First-principles data

Ti4Rh5Zn (P4/mmm)
functional: DFT (r2SCAN)
permittivity at 633 nm (ε1): 8.3
permittivity at 633 nm (ε2): 15

IrPtZn5 (P4/mmm)
functional: DFT (r2SCAN)
permittivity at 633 nm (ε1): -8.6
permittivity at 633 nm (ε2): 19